Calculated properties

LAK on r²SCAN geometries run on a-InGaZnO4 obtained at a quenching rate of 270 K ps⁻¹, O atom (bonded to 2 In and 1 Zn; 3.01 Å from the defect) at interstitial H (charge -1; as a hydroxyl; nearest metals Ga at 2.5 Å, Zn at 2.6 Å, Ga at 2.6 Å, In at 2.8 Å and Ga at 3.0 Å) (remark: such values missed their lab check; a learned potential made the glass; metals trap two of the electrons, and in HSE06 such forms are almost never as stable as charge +1; includes a lasting rearrangement of the glass) finished: C_Q (e²qQ/h) of ¹⁷O = 3.39 MHz